DFT results

## Pd8Bi (I4/mmm)
r²SCAN results
bulk modulus B: 166 GPa

## CuGe3As4 (Pmn21)
r²SCAN results
copper electric field gradient (Vzz): -1.72 ×10²¹ V/m²
η of the EFG at Cu: 0.13
unsigned quadrupole coupling constant (QCC) of Cu: 9.17 MHz
highest NQR transition frequency for Cu: 4.60 MHz

## Ca2NiPd3 (R-3m)
r²SCAN results
volume per atom: 17.8 Å³/atom

## CeScSb (I4/mmm), 121Sb Mössbauer spectrum
r²SCAN+rVV10 results
chemical isomer shift of antimony with respect to InSb: 1.73 mm/s
e²qQ for Sb: -0.40 mm/s
antimony electric field gradient (Vzz): 0.92 ×10²¹ V/m²
η of the EFG at Sb: 0.00

## Be2Si2AsP3 (C2)
r²SCAN results
elastic stiffness C11: 194 GPa
elastic stiffness C12: 58.7 GPa
elastic stiffness C13: 37.8 GPa
elastic stiffness C22: 169 GPa
elastic stiffness C23: 58.4 GPa
elastic stiffness C33: 189 GPa

## Li2Tl (Cmcm)
r²SCAN results
dNN(Li–Tl): 2.81 Å
shortest Li–Li bond length: 2.85 Å

## Ba4LuIr3O12 (R-3m)
HSE06 results
theoretical VBM–CBM gap: 0.63 eV

## Rb6MoP4 (P63mc)
r²SCAN+rVV10 results
dNN(Mo–P): 2.30 Å
dNN(Rb–P): 3.36 Å

## LaCr(AsO4)2 (P-3m1)
r²SCAN+U results
average QTAIM atomic volume of La: 18.8 Å3
average QTAIM atomic volume of Cr: 7.8 Å3
average QTAIM atomic volume of As: 7.5 Å3
average QTAIM atomic volume of O: 15.3 Å3

## Sr2Ni2GeN (Immm)
r²SCAN results
volume per atom: 19.1 Å³/atom

## Ca5Sn2N6 (C2/m)
r²SCAN results
volume per atom: 16.6 Å³/atom

## BaZr4(PO4)6 (R-3)
r²SCAN results
shear modulus G: 45.9 GPa
elastic modulus: 110 GPa
Poisson's ratio: 0.20
ρ: 3.40 g/cm³
bulk modulus −V(∂P/∂V): 55.3 GPa
elastic anisotropy index Aᵁ: 1.1